Calculations on As2O3 (No. 4) (300 K) with r2SCAN+rVV10 yield a lattice thermal conductivity of 1.4 W/(m K), an isotopically pure lattice thermal conductivity of 1.4 W/(m K), a lattice thermal conductivity in 100 nm grains of 1.3 W/(m K), a lattice thermal diffusivity of 0.72 mm²/s, an isochoric heat capacity of 1.98 MJ/(m³ K) and a heat capacity weighted anharmonic linewidth percent of frequency of 3.7.
Calculations on perovskite MgKH3 with r2SCAN yield a highest phonon frequency of 1427 cm-1, a highest longitudinal phonon frequency at gamma of 1307 cm-1, a mean phonon frequency of 598 cm-1, a Debye temperature of the mean phonon frequency of 1147 K, a widest phonon gap of 142 cm-1 and a zero point energy of 111.2 meV/atom.
Calculations on NiV3Hf2 (No. 166) with PBEsol+SOC yield a resistivity at 300 K of 66 μΩ cm.
Calculations on Al3BC3 (No. 185) with r2SCAN (remark: without LO-TO splitting) yield a highest zone-center phonon of 1675 cm-1.
Calculations on holes in SrAlO(BO3) (Pccn) with HSE06+SOC (remark: The holes are so heavy that they may hop rather than move in bands, which the calculation assumes) yield a Seebeck coefficient at 600 K (doping 1e+18 per cm³) of 799 μV/K, a Seebeck coefficient at 600 K (doping 1e+19 per cm³) of 601 μV/K, a Seebeck coefficient at 600 K (doping 1e+20 per cm³) of 402 μV/K and a Seebeck coefficient at 600 K (doping 1e+21 per cm³) of 202 μV/K.
With HSE06+SOC, we obtain for electron transport in ZnMg2N2 (No. 139) a Seebeck coefficient at 900 K (doping 1e+18 per cm³) of -650 μV/K, a Seebeck coefficient at 900 K (doping 1e+19 per cm³) of -460 μV/K, a Seebeck coefficient at 900 K (doping 1e+20 per cm³) of -266 μV/K and a Seebeck coefficient at 900 K (doping 1e+21 per cm³) of -106 μV/K.
Calculations on Au2BaGeSe2S2 (No. 5) (600 K) with r2SCAN+rVV10 yield a frequency below which heat is carried (50%) of 25 cm-1 and a frequency below which heat is carried (90%) of 63 cm-1.
Calculations on GaCrV3Se8 (R3m) (at 300 K) with r2SCAN yield a lattice thermal conductivity within one 100 nm grain (a) of 3.0 W/(m K), a lattice thermal conductivity within one 100 nm grain (b) of 3.0 W/(m K) and a lattice thermal conductivity within one 100 nm grain (c) of 2.9 W/(m K).